Computed values

formula  system  functional  remark  result
bare Ru(0001)  reaction Ru(acac)2(CO)2 → Ru(acac)2(CO)* + CO* (Ru(acac)2(CO)2 = bis(acetylacetonato)dicarbonylruthenium) at a full inhibitor layer of acetic acid (bound by AcOH → C2H3O2* + ½ H2; 7.6 per nm²), less one molecule per cell,, 1.57 nm² cell  rev-vdW-DF2//r²SCAN+rVV10  not checked against measurements; the inhibitors move aside, over an unknown barrier  reaction energy from the separated reactants to the adsorbed products 1.19 eV
TiN (100), bare  reaction C8H10N* + H2 → PhNMe2 + H* at a full inhibitor layer of N,N-dimethylaniline (bound by PhNMe2 → C8H10N* + ½ H2; 2.2 per nm²), 1.78 nm² cell, gas at 10 Pa  transition-state theory on rev-vdW-DF2//r²SCAN+rVV10  r2SCAN+rVV10 missed its lab check on layers' densities and losses  log10 of the site-normalized net reaction rate in s⁻¹ at 150 °C, with competing channels neglected -5.7; log10 of the site-normalized net reaction rate in s⁻¹ at 250 °C, with competing channels neglected -4.1; log10 of the site-normalized net reaction rate in s⁻¹ at 350 °C, with competing channels neglected -3.1; log10 of the site-normalized net reaction rate in s⁻¹ at 450 °C, with competing channels neglected -2.3
bare Cu(111)  Si2Cl6 adsorbed on a full inhibitor layer of aniline (bound by aniline → C6H6N* + ½ H2; 5.4 per nm²), less one molecule per cell,, 1.48 nm² cell, gas at 10 Pa  transition-state theory on optB88-vdW//r²SCAN+rVV10  not checked against measurements; with estimated vibrations  common logarithm of the fraction of sites occupied by the intact molecule at equilibrium at 400 °C, disregarding reactions -10.0
a-SiO₂ (4.1 OH/nm²)  reaction O-[C3H9Si]* + GaMe3 → O-GaMe2* + [C3H9Si]Me (GaMe3 = trimethylgallium) at a full inhibitor layer of (dimethylamino)trimethylsilane (bound by SiMe3(NMe2) + H* → SiC3H9* + C2H7N; 2.8 per nm²), 1.45 nm² cell  HSE06-D3(BJ)//r²SCAN+rVV10  not checked against measurements; one patch of a glass that a learned potential made; the slab has a lower form  ETS − E(separated reactants) 1.74 eV; transition-state energy relative to the adsorbed state 2.27 eV; reaction energy from the separated reactants to the adsorbed products -0.10 eV; ΔEr for non-interacting reactants going to non-interacting products 0.36 eV
bare W(110) slab  reaction Mo(C6H6)2 → C12H11Mo* + H* (by C-H scission) at a full inhibitor layer of aniline (bound by aniline → C6H6N* + ½ H2; 2.7 per nm²), 1.48 nm² cell  rev-vdW-DF2//r²SCAN+rVV10  not checked against measurements; a structure isn't fully relaxed; the inhibitors move aside, over an unknown barrier  ETS − E(separated reactants) 0.71 eV; increase in TS energy caused by the inhibitor, relative to the uninhibited surface, each at its best site 3.90 eV; reaction energy from the separated reactants to the adsorbed products -0.30 eV
a-HfO₂ (6.7 OH/nm²)  tetrakis(ethylmethylamido)hafnium adsorbed, 1.19 nm² cell  transition-state theory on HSE06-D3(BJ)//r²SCAN+rVV10  not checked against measurements; crowded by its periodic images; includes a rearrangement of the surface; one patch of a glass that a learned potential made  molecular desorption activation energy from the local Arrhenius slope at 250 °C 2.15 eV; log10 of the rate constant for non-dissociative desorption in s⁻¹ at 150 °C -2.3; log10 of the rate constant for non-dissociative desorption in s⁻¹ at 250 °C 2.6; log10 of the rate constant for non-dissociative desorption in s⁻¹ at 350 °C 5.9; log10 of the rate constant for non-dissociative desorption in s⁻¹ at 450 °C 8.3